Simulation summary

- monoclinic La6Ru2Zn(010) slab (space group C2/m, monoclinic), 5.2 Å film: PBEsol vacuum work function 2.70 eV